First-principles data

Within HSE06, O vacancy in the vicinity of the a-In3GaZn2O8/a-Al2O3 interface (layer: amorphous Al2O3, distance from interface 1: 4.2 Å, bonded atoms: 3 Al) (remark: one site in one model; one charge is only metastable; this method missed its lab check; includes rebonding) is found to have a vertical level above valence band of amorphous In3GaZn2O8 (charge 0 to +1) of 1.74 eV, a relaxation energy after the vertical transition (charge 0 to +1) of 1.94 eV and a mass-weighted displacement ΔQ between the charge states (+1/0) of 7.9 amu^½ Å.
an O vacancy near the interface of amorphous HfO2 on amorphous In3GaZn2O8 (5.5 Å into the amorphous In3GaZn2O8 from interface 2, at a site bonded to 1 Ga + 1 In + 1 Zn) was studied in HSE06 (remark: one site in one model; a metastable level; the glass itself may hold the carrier; this method missed its lab check; includes rebonding), where its vertical level above valence band of amorphous In3GaZn2O8 (charge +1 to 0) equals 3.09 eV, its relaxation energy after the vertical transition (charge +1 to 0) equals 0.86 eV, its vertical level above valence band of amorphous In3GaZn2O8 (charge 0 to +1) equals 1.00 eV, its relaxation energy after the vertical transition (charge 0 to +1) equals 1.23 eV and its mass-weighted displacement ΔQ between the charge states (+1/0) equals 10.8 amu^½ Å.